{"compound": "Pb₂HfZrO₆", "space_group": "P4/mmm, tetragonal", "method": "AM05", "remark": "doubtful", "hole mass (harmonic mean over directions) [m_e]": 0.451}
{"compound": "lithium hexafluorostannate", "space_group": "P3̄1m, trigonal", "system": "under uniaxial strain of +0.5% in the [112̄0] direction", "method": "PW91", "remark": "doubtful", "hole mass (harmonic mean over directions) [m_e]": 2.574}
{"compound": "Mg3Zn2O5", "space_group": "I4/mmm", "method": "PBEsol+U", "remark": "doubtful", "hole mass (harmonic mean over directions) [m_e]": 0.949}
{"compound": "SnGe3O8", "space_group": "Immm", "system": "+2.4% uniaxial strain along [010], other dimensions held", "method": "PBE+D3", "hole mass (harmonic mean over directions) [m_e]": 1.374}
{"compound": "zirconium dioxide", "space_group": "P4₂/nmc, tetragonal", "system": "under biaxial strain of -3.6% in the (110) plane", "method": "DFT (PBE)", "remark": "doubtful", "hole mass (harmonic mean over directions) [m_e]": 1.072}
{"compound": "Zn2Sn3O8", "space_group": "P63mc", "system": "-3% biaxial strain in the (0001) plane, other dimensions held", "method": "DFT (PBEsol)", "remark": "doubtful", "hole mass (harmonic mean over directions) [m_e]": 2.598}
{"compound": "TiSiO4", "space_group": "Cmmm", "method": "DFT (PBE)", "hole mass (harmonic mean over directions) [m_e]": 1.897}
{"compound": "Al₃GaO₆", "space_group": "R3, rhombohedral", "system": "under biaxial strain of +2% in the (0001) plane", "method": "DFT (PBEsol)", "hole mass (harmonic mean over directions) [m_e]": 0.982, "energy relative to the unstrained cell [meV/atom]": 11.05, "mean in-plane stress, positive in tension [GPa]": 10.09}
{"compound": "HfTiI8", "space_group": "P2", "method": "DFT (r2SCAN)", "hole mass (harmonic mean over directions) [m_e]": 0.588}
{"compound": "Ba₂YPaO₆", "space_group": "Fm3̄m, cubic", "system": "at a pressure of 5 GPa", "method": "DFT (PBEsol)", "remark": "doubtful", "hole mass (harmonic mean over directions) [m_e]": 0.949}
{"compound": "monoclinic WO3", "space_group": "P21/c", "system": "+1.6% biaxial strain in the (001) plane, other dimensions held", "method": "DFT (PBEsol)", "remark": "doubtful", "hole mass (harmonic mean over directions) [m_e]": 1.691}
{"compound": "HfZrGe₂O₈", "space_group": "I4̄, tetragonal", "system": "under uniaxial strain of +1% in the [110] direction", "method": "DFT (PBE)", "remark": "doubtful", "hole mass (harmonic mean over directions) [m_e]": 1.465}